Calculated properties

At the HSE06 on r2SCAN geometries level, a Zn atom (bonded to 4 O; 3.60 Å from the defect) at an O vacancy (charge 0; the missing O was bonded to 2 In and 2 Zn; nearest metals In at 1.7 Å, Zn at 1.8 Å, In at 2.4 Å, Ga at 3.0 Å and Zn at 3.5 Å) in amorphous form of InGaZnO4 (remark: such values missed their lab check; a learned potential made the glass; includes a lasting rearrangement of the glass) shows an electric quadrupole interaction constant C_Q(⁶⁷Zn) of 11.9 MHz.